crystal	symmetry	method	reciprocal screening length [Å⁻¹]
K2WO4	C2/m	a fit to the RPA's screening (on r²SCAN's bands)	1.36
wurtz-kesterite Ag2S4SiZn	-	a fit to the RPA's screening (on r²SCAN's bands)	1.28
Cd2GeSe4	I-4	a fit to the RPA's screening (on r²SCAN's bands)	1.20
LaNaNb4O12	I4/mmm	a fit to the RPA's screening (on r²SCAN's bands)	1.32
AsF6Tl	R-3	a fit to the RPA's screening (on r²SCAN's bands)	1.38
K3S4Sb	Cmc2_1	a fit to the RPA's screening (on r²SCAN's bands)	1.20
Al2Ga3Nd3O14Sn	P321	a fit to the RPA's screening (on r²SCAN's bands)	1.39
Al7BN8	Cm	a fit to the RPA's screening (on r²SCAN's bands)	1.40
As4Si2Sr3	C2/c	a fit to the RPA's screening (on r²SCAN's bands)	1.18
Mg4O5Zn	I4/m	a fit to the RPA's screening (on r²SCAN's bands)	1.47
spinel GeMg2O4	-	a fit to the RPA's screening (on r²SCAN's bands)	1.46
In4Se3	Pnnm	a fit to the RPA's screening (on r²SCAN's bands)	1.16
Sn3WO6	C2/c	a fit to the RPA's screening (on r²SCAN's bands)	1.25
alpha-B2O3	-	a fit to the RPA's screening (on r²SCAN's bands)	1.47
O12WY6	R-3	a fit to the RPA's screening (on r²SCAN's bands)	1.41
AgMgGaTe3	C2221	a fit to the RPA's screening (on r²SCAN's bands)	1.14
MgHg2Te3	Cc	a fit to the RPA's screening (on r²SCAN's bands)	1.10
AlO4RbSi	Pna2_1	a fit to the RPA's screening (on r²SCAN's bands)	1.36
AlIn3N4	Cm	a fit to the RPA's screening (on r²SCAN's bands)	1.33
BrSb2Te	R-3m	a fit to the RPA's screening (on r²SCAN's bands)	1.13
CaO2	I4/mmm	a fit to the RPA's screening (on r²SCAN's bands)	1.49
CaLu2O4	Pnma	a fit to the RPA's screening (on r²SCAN's bands)	1.46
Cd2GeP4Sn	I-4	a fit to the RPA's screening (on r²SCAN's bands)	1.21
CuNaS3Zr	Cmcm	a fit to the RPA's screening (on r²SCAN's bands)	1.26
InSbTe3	R3m	a fit to the RPA's screening (on r²SCAN's bands)	1.13
YTiNbO6	P21/c	a fit to the RPA's screening (on r²SCAN's bands)	1.44
Cu2MgSiTe4	I-42m	a fit to the RPA's screening (on r²SCAN's bands)	1.16
N3SrW	P1	a fit to the RPA's screening (on r²SCAN's bands)	1.38
S2TlY	R-3m	a fit to the RPA's screening (on r²SCAN's bands)	1.24
perovskite BiO3Sr	-	a fit to the RPA's screening (on r²SCAN's bands)	1.28
P2PtSi3	P1	a fit to the RPA's screening (on r²SCAN's bands)	1.32